Calculated properties

r2SCAN+rVV10 gives C1 Cl1 La1 (C2/m) a bulk modulus B_0 of 32 GPa. DFT (r2SCAN) predicts that strontium fluoride (P4/nmm) has a bulk modulus B_0 of 69 GPa. Measurements on SrF2 (phase not stated) find a bulk modulus of 74 GPa (80 K). r2SCAN+rVV10 predicts that H2 K2 N2 Ni1 (C2/m) has a bulk modulus B_0 of 26 GPa. DFT (r2SCAN) gives CuBS2 (Pna21) a bulk modulus B_0 of 121 GPa. r2SCAN+rVV10 gives B1 C8 Rb1 (Pm) a bulk modulus B_0 of 103 GPa. r2SCAN+D4 gives VTe2 (P-3m1) a bulk modulus B_0 of 33 GPa. r2SCAN+D4 gives Cd2 I2 Se1 (P-3m1) a bulk modulus B_0 of 24 GPa. DFT (r2SCAN) gives N1 Os1 Re3 (P6_3mc) a bulk modulus B_0 of 413 GPa. DFT (r2SCAN) predicts that Be5 Fe5 Ga1 Si4 (I4) has a bulk modulus B_0 of 206 GPa. DFT (PBEsol) gives Mn1 N2 Na2 (Ibam) a bulk modulus B_0 of 75 GPa. DFT (r2SCAN) gives Mg1 Se8 Zn7 (F-43m) a bulk modulus B_0 of 63 GPa. DFT (r2SCAN) gives TmFePd6 (P4/mmm) a bulk modulus B_0 of 164 GPa. DFT (r2SCAN) predicts that LiV2O4 (Fd-3m) has a bulk modulus B_0 of 151 GPa. DFT (r2SCAN) predicts that Ir3 Ni1 U2 (P6_3/mmc) has a bulk modulus B_0 of 198 GPa. DFT (r2SCAN) predicts that Co1 Mn1 Si3 (P-4c2) has a bulk modulus B_0 of 198 GPa. DFT (r2SCAN) predicts that Ba3 H1 Nb3 O8 (C2/m) has a bulk modulus B_0 of 153 GPa. DFT (r2SCAN) gives F2 Rh1 (P2_1/c) a bulk modulus B_0 of 69 GPa. DFT (r2SCAN) predicts that Mn2 Si2 Y1 (I4/mmm) has a bulk modulus B_0 of 128 GPa. DFT (r2SCAN) predicts that Al3 Fe1 Pd2 (P-3m1) has a bulk modulus B_0 of 156 GPa. r2SCAN+U predicts that Al1 Fe1 O3 (Pna2_1) has a bulk modulus B_0 of 200 GPa. r2SCAN+rVV10 gives Ga3TiS6 (P-31m) a bulk modulus B_0 of 41 GPa. DFT (PBEsol) gives Co3 Fe4 Ni1 (Im-3m) a bulk modulus B_0 of 216 GPa. DFT (r2SCAN) gives Co3 Rh1 (Fm-3m) a bulk modulus B_0 of 208 GPa. r2SCAN+rVV10 gives F2 H1 O4 P1 Zr1 (C2/m) a bulk modulus B_0 of 64 GPa.